First-principles data

* non-crystalline InGaZnO$_4$ formed by cooling at 3 kelvin per picosecond, O atom (bonded to 1 In, 1 Ga and 1 Zn at 1.86 to 2.13 Å), sample 4, generated by quenching, no defect introduced: HSE06 on r2SCAN geometries (remark: such values missed their lab check; a learned potential made the glass; the sign means little, as η is near 1) ¹⁷O NMR quadrupolar coupling parameter C_Q 3.02 MHz
* anatase (TiO$_2$), Cu-on-Ti substitution (Cu$_{\mathrm{Ti}}$), charge -2, spin 1/2, about C2v symmetry, nucleus: Ti with 6 O at 1.86 to 2.01 Å, 3.71 Å from the atom with the most spin, mean of 2 alike: DD-PBE0 on HSE06 geometries (remark: hardly checked against measurements for such a metal) isotropic part of the ⁴⁷Ti hyperfine tensor -1.21 MHz, ⁴⁷Ti anisotropic hyperfine coupling b (A∥ = a + 2b) -0.43 MHz
* gas-phase ion-pair formation e⁻ + AlH3(py) → AlH2(py)⁺ + H⁻ + e⁻, py: pyridine: PBE0-D3(BJ)//ωB97X-D3(BJ) (remark: not checked against measurements) minimum energy thermochemically required for the reaction at 0 K 7.94 eV
* loss of H⁺ from [MgCl(H$_2$O)$_5$]⁺ to give [MgCl(OH)(H$_2$O)$_4$] in water: r2SCAN-D4/SMD//B3LYP-D4 with 12 explicit outer waters (remark: the same calculation in ωB97M-V/SMD missed its lab check; the method's mean absolute error on like measurements is 2.6 log units) pKa value at 25 °C 8.1
* wurtzite ZnO, interstitial Ru atom (Ru$_{\mathrm{i}}$): DD-RSH-CAM (remark: a lower state may be missing; less sure for a partly filled d or f shell; the host's gap may be too wide; this method missed its lab check) charge-state transition level (3+/2+) referenced to the VBM 1.93 eV, charge-state transition level (3+/2+) under the CBM 2.01 eV
* isolated neutral Mn–Ag diatomic system, lowest-energy state found, classical scattering from the repulsive branch, as a function of c.m. collision energy: scalar-relativistic CCSD(T) (remark: not checked against measurements) momentum transfer cross-section σ$_{mt}$ at a collision energy of 100 eV 4.13 Å², momentum transfer cross-section σ$_{mt}$ at a collision energy of 300 eV 2.52 Å², momentum transfer cross-section σ$_{mt}$ at a collision energy of 1000 eV 1.39 Å², momentum transfer cross-section σ$_{mt}$ at a collision energy of 3000 eV 0.745 Å²
* gas-phase protolysis MoCp(CO)2(NO) + N2H4 → Mo(NH2NH)(CO)2(NO) + CpH: transition-state theory with Eckart tunneling on PBE0-D3(BJ)//ωB97X-D3(BJ) (remark: the same calculation in ωB97M-V missed its lab check on rates) log₁₀ of the second-order rate constant (cm³ molecule⁻¹ s⁻¹) in the infinite-pressure limit at 100 °C -30.2, log₁₀ of the second-order rate constant (cm³ molecule⁻¹ s⁻¹) in the infinite-pressure limit at 200 °C -27.1, log₁₀ of the second-order rate constant (cm³ molecule⁻¹ s⁻¹) in the infinite-pressure limit at 300 °C -25.0, log₁₀ of the second-order rate constant (cm³ molecule⁻¹ s⁻¹) in the infinite-pressure limit at 400 °C -23.5
* PH3 adsorbed on Co/Si-terminated CoSi(100): optB88-vdW//rev-vdW-DF2 (remark: the same calculation in rev-vdW-DF2 missed its lab check on binding energies) harmonic Gibbs free energy of adsorption at 10 Pa and 200 °C -0.42 eV, harmonic Gibbs free energy of adsorption at 10 Pa and 300 °C -0.19 eV, harmonic Gibbs free energy of adsorption at 10 Pa and 400 °C 0.04 eV